Computed values

Formula  Symmetry  System  experiment  Functional  Result
copper tin oxide CuSnO2  P4/nmm  -  -  rev-vdW-DF2  calculated band gap 0.0 eV
Ti6AlN7  C2/m  -  -  PBE  lowest optical phonon at the zone centre (negative if imaginary) 194.1 cm⁻¹
hafnium titanium carbide Hf3TiC4  Pmmm  biaxially strained by -1% in the (001) plane  -  PBE  density of states within about 0.2 eV of the Fermi level 0.136 states/eV per atom
SnCsIBr2 perovskite  P4/mmm  +1% axial strain in the [110] direction  -  PET-MAD-S 1.6 (machine-learned potential)  volume 42 Å³/atom
intermetallic ScTiCu2  P4/mmm  biaxially strained by -3.6% in the (001) plane  -  PBEsol  net moment 0.1 μB/atom
HfVO4  Pmc21  -0.5% uniaxial strain along [001]  -  PBE  net moment 0.2 μB/atom
magnesium zinc scandium oxide MgZnSc4O8  F-43m  -2.4% axial strain in the [001] direction  -  r2SCAN  volume 12 Å³/atom
hexagonal lanthanum oxide  -  biaxially strained by -0.8% in the (0001) plane  La2O3 (C-form, Ia-3): optical gap 5.6 eV (film, onset of strong absorption, UV absorption edge)  HSE06@PBE  calculated smallest direct gap 5.855 eV